{"compound": "reaction Ti(CH3CH(CH3)O)(NH2)* → Ti(CH3CH(CH3)O)* + NH2* on N/Ti-terminated TiN(100)", "method": "r2SCAN+rVV10//rev-vdW-DF2", "remark": "this method puts whole depositions too far uphill", "reaction energy for separately adsorbed reactants and products [eV]": 1.91}
{"compound": "Si(100) 2×1 with both atoms of every dimer bearing one F", "system": "etch step (*Si)2(*SiF)Si• + Cl2(g) → (*Si)2(*SiF)SiCl + Cl(g) (the dangling bond taking Cl from Cl2), in-plane supercell area: 1.18 nm2", "method": "HSE06-D3(BJ)//r2SCAN+rVV10", "remark": "not checked against measurements; other bonds change too; the path was followed in a higher electronic state; without the halogen atom's spin-orbit coupling", "reaction energy with products still adsorbed, relative to the separated reactants [eV]": -3.35}
{"compound": "elementary step Al(C2H5)3F* + * → Al(C2H5)3* + F* on RuAl(100) with Al termination", "method": "optB88-vdW//rev-vdW-DF2", "remark": "this method puts whole depositions too far uphill", "reaction energy for separately adsorbed reactants and products [eV]": 0.19}
{"compound": "single-silanol-terminated (101) surface of α-cristobalite SiO2 with a hydroxyl density of 4.9 nm⁻²", "system": "etch step (*O)3Si(CF3) + HF(g) + H2O(g) → (*O)2SiF(CF3) + *OH + H2O(g) (HF breaking the Si-O back bond, with H2O as the proton's relay), lateral cell size: 1.63 nm²", "method": "RPBE//r2SCAN+rVV10", "remark": "not checked against measurements; the product is barely a minimum", "relative energy of the adsorbed product state (separated reactants = 0) [eV]": 1.16}
{"compound": "Si0.5Ge0.5(100) (2×1) reconstruction with one F on each atom of the dimers", "system": "etch step F(g) → F (on the site's own Si), with the surface's Ge-Si (the named bond) parted (the first reaction of F• near the Si-Ge dimer bond of (*Ge)2(*GeF)SiF), initial bond lengths at one Si site: Si–F 1.59 Å, Si–Ge 2.38, 2.39, 2.46 Å, cell area 1.22 nm²", "method": "RPBE//r2SCAN+rVV10", "remark": "not checked against measurements; one random arrangement of the alloy", "reaction energy ΔE_r from the isolated reactants to the product [eV]": -3.91}
{"compound": "C2H6 fragmentation from the adsorbed state to give 2 CH3* on Si-terminated, (210)-oriented HfSi (cell edges b < c < a)", "method": "optB88-vdW//rev-vdW-DF2", "remark": "not checked against measurements", "reaction energy for separately adsorbed reactants and products [eV]": 0.80}
{"compound": "Cl ligand transfer (C5H5)TiCl3(a) + AlCl2(a) → (C5H5)TiCl2(a) + AlCl3(a) on the (110) face of Al3Ti terminated by aluminum", "method": "rev-vdW-DF2", "remark": "this method puts whole depositions too far uphill", "reaction energy for separately adsorbed reactants and products [eV]": -1.07}
{"compound": "bare Re(0001) surface", "system": "etch step XeF2(g) → F (on 1 Re) + XeF (on 3 Re) (XeF2 breaking its Xe-F bond), in-plane supercell area: 1.05 nm2", "method": "RPBE//r2SCAN+rVV10", "remark": "not checked against measurements", "reaction energy ΔE_r from the isolated reactants to the product [eV]": -1.84}
{"compound": "low-k organosilicate glass (SiCOH) with a 2:3 CH3:Si ratio (Si27C18O45H54 supercell)", "system": "reaction Si-CH3 + NH3 → Si-NH2 + CH4 of one molecule with one Si-CH3 bond, one bond chosen for a low TS, 1.83 Å long, coordination 3 O + 1 C at the attacked Si and 3 H + 1 Si at the leaving C, angles to the bond at that C 110°, 110°, 113°", "method": "PBE0-D3(BJ) on r2SCAN+rVV10 geometries", "remark": "the same calculation in r2SCAN+rVV10 missed its lab check on reaction energies; the glass is a bond-switching model", "E_products − E_reactants (free molecule and empty glass as reactants, byproduct removed to the gas phase) [eV]": -0.66}
{"compound": "the reaction IrF* → Ir* + F* on Ir(111) precovered with 16.5 Si per nm²", "system": "1.03 nm² cell", "method": "RPBE//rev-vdW-DF2", "remark": "this method puts whole depositions too far uphill; the surface itself rearranges; the layer rearranges into a lower form than its reference; the layer has a lower arrangement that the search missed; the layer is metastable", "reaction energy for separately adsorbed reactants and products [eV]": -1.46}
{"compound": "*W(OH)F4 → *WOF4 + *H over W(110)", "method": "rev-vdW-DF2", "remark": "this method puts whole depositions too far uphill", "reaction energy for separately adsorbed reactants and products [eV]": -0.82}
{"compound": "decomposition of adsorbed CHOH to adsorbed CH and adsorbed OH on Al/Ni-terminated NiAl(110)", "method": "RPBE//rev-vdW-DF2", "remark": "not checked against measurements", "reaction energy for separately adsorbed reactants and products [eV]": -1.13}
{"compound": "surface reaction SiH3F* → SiH2F* + H* on the Si-terminated PtSi(011) surface (axes b < a < c)", "method": "optB88-vdW//rev-vdW-DF2", "remark": "not checked against measurements", "reaction energy for separately adsorbed reactants and products [eV]": -1.21}
{"compound": "SiFI2(a) → SiI2(a) + F(a) step on the C49-TiSi2(021) slab terminated by Si (bulk cell with a < c < b)", "method": "r2SCAN+rVV10//rev-vdW-DF2", "remark": "not checked against measurements; an adsorbate has partly split", "reaction energy for separately adsorbed reactants and products [eV]": -0.18}
{"compound": "reaction Zr(CH3NCH2)* → Zr* + CH3NCH2* on Si-terminated ZrSi2(021) (axes c < a < b)", "method": "r2SCAN+rVV10//rev-vdW-DF2", "remark": "this method puts whole depositions too far uphill", "reaction energy for separately adsorbed reactants and products [eV]": 0.07}
{"compound": "amorphous Si3N4 with 4.3 NH2 and 4.3 NH per nm², carrying the product of N-H* + RuCp2 → N-Ru(C5H5)* + CpH", "system": "reaction Ru(C5H5)* + H2 → RuH* + CpH, 1.16 nm² periodic slab model", "method": "optB88-vdW//r2SCAN+rVV10", "remark": "not checked against measurements; its edge-sharing tetrahedra may be unusually reactive; one patch of a glass that a learned potential made; the reference surface relaxed to a lower form; the slab has a lower form; the surface rearranged as it relaxed", "reaction energy between isolated reactants and isolated products [eV]": 2.95}
{"compound": "clean GaN(10-10)", "system": "reaction Si (adatom) + Ga (top layer) → Si (top layer) + Ga (adatom) (an adatom's exchange into the top layer), 1.32 nm² cell", "method": "HSE06-D3(BJ)//r2SCAN+rVV10", "remark": "not checked against measurements", "ΔE_rxn [eV]": -1.62}
{"compound": "clean SrO-terminated (001) surface of tetragonal SrTiO3", "system": "etch step *Sr + *OH + HBr(g) → *Sr-Br + H2O(g) (HBr turning OH into H2O, with its Br going to Sr; once the site has reacted with 1 HBr), in-plane supercell area: 1.21 nm2", "method": "rev-vdW-DF2//r2SCAN+rVV10", "remark": "not checked against measurements", "ΔE (separated reactants → separated products) [eV]": -0.98}
{"compound": "reaction CH3C(C)C(CH3)CHO* + O* → CH3C(C)C(CH3)CO* + OH* on the Ru(10-15) surface", "method": "rev-vdW-DF2", "remark": "not checked against measurements", "reaction energy for separately adsorbed reactants and products [eV]": -0.05}
{"compound": "the reaction tmeda* → CH3N(CH3)CH2CHN(CH3)CH3* + H* on Al/Co-terminated CoAl(110)", "system": "tmeda: tetramethylethylenediamine", "method": "RPBE//rev-vdW-DF2", "remark": "not checked against measurements", "reaction energy for separately adsorbed reactants and products [eV]": -0.23}
{"compound": "elementary step H2O* + I* → HI* + OH* on Co/Si-terminated CoSi(100)", "method": "r2SCAN+rVV10//rev-vdW-DF2", "remark": "not checked against measurements; the energy of spin polarization is rev-vdW-DF2's; the slab's lower magnetic state isn't used", "reaction energy for separately adsorbed reactants and products [eV]": 0.70}
{"compound": "surface decomposition of AlHI2* to AlHI* + I* on the Al termination of θ-CuAl2(001)", "method": "r2SCAN+rVV10//rev-vdW-DF2", "remark": "this method puts whole depositions too far uphill", "reaction energy for separately adsorbed reactants and products [eV]": -0.04}
{"compound": "surface reaction AlH(acac)(ads) → AlH(ads) + acac(ads) on Al/Ir-terminated IrAl(110)", "system": "acac: acetylacetonate", "method": "rev-vdW-DF2", "remark": "this method puts whole depositions too far uphill; a bond is so stretched that an adsorbate may be little more than its pieces", "reaction energy for separately adsorbed reactants and products [eV]": 1.48}
{"compound": "phosphosilicate glass with one P to eight Si (modelled as Si32P4O74)", "system": "reaction P-O + NH3 → P-NH2 + H-O of one molecule with one P-O bond, at one 1.59 Å bond picked for a low transition state, with the attacked P bonded to 4 O, and the leaving O to 2 P at an angle of 132° to the bond", "method": "r2SCAN on r2SCAN+rVV10 geometries", "remark": "the same calculation in r2SCAN+rVV10 missed its lab check on reaction energies; the glass is a bond-switching model", "E(product) − E(empty glass) − E(free molecule) [eV]": 0.17}
{"compound": "reaction MoCp(NH)* + H* → Mo(NH)* + CpH* on Mo/N-terminated β-Mo2N(001)", "method": "r2SCAN+rVV10//rev-vdW-DF2", "remark": "this method puts whole depositions too far uphill; the program warned about an electronic state", "reaction energy for separately adsorbed reactants and products [eV]": 1.27}
{"compound": "bare Cu(111) surface", "system": "reaction Hf(NMe2)4 → Hf(NMe2)3* + NMe2* (Hf(NMe2)4 = tetrakis(dimethylamido)hafnium) at a full inhibitor layer of methanesulfonic acid (bound by MeSO3H → CH3SO3* + ½ H2; 5.4 per nm²), 1.48 nm² periodic slab model", "method": "r2SCAN+rVV10", "remark": "not checked against measurements; other bonds change too; the inhibitors move aside, over an unknown barrier; the reference layer relaxed to a lower form", "reaction energy with the products still adsorbed, referenced to the separated reactants [eV]": -0.04}
{"compound": "CH3C(CH2)(CH3)N* → CH3C(CH3)N* + CH2* on Mo(111)", "method": "optB88-vdW//rev-vdW-DF2", "remark": "not checked against measurements", "reaction energy for separately adsorbed reactants and products [eV]": -0.12}
{"compound": "Ta(NH2)Cl3* → Ta(HCl)(NH)Cl2* on the N-terminated ε-TaN(10-11) surface", "method": "r2SCAN+rVV10//rev-vdW-DF2", "remark": "this method puts whole depositions too far uphill", "reaction energy for separately adsorbed reactants and products [eV]": 1.23}
{"compound": "the reaction cyclo[CH(SiCl3)CHCHCHCH]* → cyclo[CH(SiCl2)CHCHCHCH]* + Cl* on Si-terminated MnP-type RhSi(011) (axes b < a < c)", "method": "optB88-vdW//rev-vdW-DF2", "remark": "not checked against measurements", "reaction energy for separately adsorbed reactants and products [eV]": -1.54}
{"compound": "W(CH3)4(ads) → W(CH3)3(ads) + CH3(ads) on Si-terminated t-WSi2(112)", "method": "optB88-vdW//rev-vdW-DF2", "remark": "this method puts whole depositions too far uphill", "reaction energy for separately adsorbed reactants and products [eV]": -1.20}
{"compound": "bare α-Al2O3(0001)", "system": "etch step *OH + *OH → *O + H2O(g) (H2O forming from OH and a neighbouring OH; once the site has reacted with 2 HCl), 1.37 nm² cell", "method": "HSE06-D3(BJ)//r2SCAN+rVV10", "remark": "not checked against measurements; other bonds change too; the initial surface may have a lower form", "ΔE of reaction to fully separated products, at the best site located [eV]": 2.74}
{"compound": "amorphous HfO2 with 6.7 OH per nm²", "system": "reaction [C2H5O]* + HfCl4 → Cl* + [C2H5O]HfCl3 at a full inhibitor layer of ethanol (bound by EtOH + OH* → C2H5O* + H2O; 5.9 per nm²), less one molecule per cell,, 1.19 nm² cell", "method": "optB88-vdW//r2SCAN+rVV10", "remark": "not checked against measurements; one patch of a glass that a learned potential made; the separated products may be too high", "reaction energy between isolated reactants and isolated products [eV]": -0.38}